Simulation summary

Compound; Symmetry; Case; Functional; Remark; Result
rhombohedral LaAlO₃; R-3c; Ag(Al), substitution level 1/8; r²SCAN+D3(BJ)-ATM; -; substitution energy E_sub 10.37 eV
Cs₂CdS₂; Ibam; Cl(S), substitution level 1/12; r2SCAN; -; "total magnetization of the cell 1 μ_B; largest on-site spin moment 0.185 μ_B"
V₄Ru₈GaSi₃; Pmmm; -; r2SCAN; -; average volume per atom 13.0 Å^3/atom
Mg₄IrNiIn₂; P-6m2; Mn(Mg) (next to 3 In, 3 Ir, 4 Mg and 1 Ni), substitution level 1/16; PBEsol; -; substitution energy E_sub 0.85 eV
La2Zn5Sn; P21/m; neutral Zn-on-Sn antisite, 32-atom cell, from the pure elements; HSE06; doubtful: it includes the strain energy of another functional's geometry; formation enthalpy 1.35 eV
CoRh₄PtNi₂; Cm; -; PBEsol; -; net magnetization 0.57 μB per atom
TaVRh₆; P4/mmm; -; rMS-RPBEl; -; density of electronic states g(E) within roughly 0.4 eV on either side of the Fermi level 0.565 states/eV per atom
Zr₄ZnGaC₂; P-6m2; (11-20) surface, 4.9 Å thick film; LDA; doubtful: it includes the strain energy of another functional's geometry; surface energy σ 2.16 J m-2
YCu₂Ga₂; P4/nmm; -; r²SCAN+SOC; -; ΔHf -0.50 eV/atom
Mo₂Pd₃; -; (001) slab, ~10 Å thick ({100} of the parent cubic lattice), outermost Pd replaced by Ag; vdW-DF3-opt1; -; density of electronic states g(E) within roughly 0.2 eV on either side of the Fermi level 1.006 states/eV per atom
ordered Ga₀.₈₇₅Al₀.₁₂₅P; Pm; Hᵢ⁰, supercell size: 32 atoms; DD-r²SCANH; -; "calculated widest DOS gap near the Fermi level EF 0.983 eV; calculated HOMO-LUMO gap 0.781 eV; total magnetization of the cell 1 μ_B; largest on-site spin moment 0.174 μ_B"
CdSnSb2; I-42d; (110) surface, 18.4 Å film; SCAN+rVV10; doubtful: it includes the strain energy of another functional's geometry; surface energy σ 0.56 J m-2
Mo₂MnV₂Co; C2/m; -; PET-OMat-S (machine-learned potential); -; bulk modulus B 219 GPa
Mg₂GaGe; P2₁/m; (010) surface, 4.0 Å thick film; SOGGA; doubtful: it includes the strain energy of another functional's geometry; surface energy σ 0.80 J m-2
CdSnS₂; P4/mmm; Cdᵢ⁰, supercell size: 32 atoms; rVV10; -; density of electronic states g(E) within roughly 0.4 eV on either side of the Fermi level 0.190 states/eV per atom
Y₄Sb₂PBi; P4/mmm; -; LAK; doubtful: it includes the strain energy of another functional's geometry; mixing enthalpy with respect to Pm-3m Y₄Sb₃Bi and Pm-3m Y₄P₃Bi 55.35 meV atom⁻¹
Cd₅CuZnSTe₆; P1; pair in the far arrangement; mBEEF; doubtful: it includes the strain energy of another functional's geometry; E(pair) − E(isolated defects) -0.151 eV
BaSi2; P6/mmm; (10-11) surface, 11.6 Å film; PBEsol; doubtful; density of electronic states g(E) within roughly 0.2 eV on either side of the Fermi level 0.513 states/eV per atom
Pb₅SSe₃Te; Cm; -; LDA; doubtful: it includes the strain energy of another functional's geometry; ΔHf -0.50 eV/atom
Cd5ZnSTe5; Pmm2; neutral Cd vacancy (site 2 of 5), 24-atom cell; r2SCAN; -; "average displacement of first-nearest-neighbor atoms away from the defect site -0.243 Å; maximum host-atom displacement Δr_max 0.256 Å"
Sc₂IrAg; Fm-3m; (110) surface, 9.3 Å thick film; TASK; -; density of electronic states g(E) within roughly 0.2 eV on either side of the Fermi level 0.565 states/eV per atom
Ta₂Nb₄As₃P₃; Cm; -; HSE06; -; density of electronic states g(E) within roughly 0.4 eV on either side of the Fermi level 0.165 states/eV per atom
KNiCl3; C2/m; -; HSE06; doubtful: the run may have ended in a false, metastable or unconverged electronic or spin state; largest on-site spin moment 1.492 μ_B
Sc₈CdAg₃; C2/m; -; r2SCAN; -; "average nearest-neighbor distance around Cd (CN = 12) 3.115 Å; average nearest-neighbor distance around Ag (CN = 12) 3.095 Å"